compound & system & method & remark & ²⁹Si Fermi contact term [MHz] & axial component b of the ²⁹Si hyperfine tensor (A∥ = a + 2b) [MHz] \\
\hline
diamond cubic Si & divacancy (V$_{Si}$–V$_{Si}$), charge -1, spin 1/2, about Cs symmetry, nucleus: Si with 4 Si at 2.36 to 2.40 Å, 4.32 Å from the atom with the most spin, mean of 2 alike & DD-PBE0 on HSE06 geometries & the ground state is unsure; may not be the lowest state of this charge; may be spin-contaminated; not the lowest state that a search found; the isotropic part lacks core polarization & -25.4 & -3.94 \\
4H-SiC & O substitutional on C paired with a Si monovacancy (O$_{C}$–V$_{Si}$), 4H polytype, charge -1, spin 1/2, on the hexagonal site of C and the quasi-cubic site of Si, about C1 symmetry, nucleus: Si with 4 C at 1.84 to 1.90 Å, 1.84 Å from the atom with the most spin & r2SCAN on HSE06 geometries & the isotropic part lacks core polarization & 29.2 & -1.29 \\